Computed values

* zincblende BP, Mo(B), charge state -1: PBEsol (partly with r²SCAN force constants) + T-matrix (remark: not checked against measurements; from a small supercell, whose images affect the defect strongly) resonant phonon-scattering frequency 3.6 THz